Calculated properties

- Ca5(BO3)3F (Cm): vdW-DF-cx calculated energy gap 4.44 eV
- Tl2Hg3Te4 (C2/c): optB88-vdW a-axis lattice constant 12.935 Å, unit-cell parameter b 7.537 Å, c lattice constant 14.054 Å, angle β between lattice vectors a and c 118.05 degrees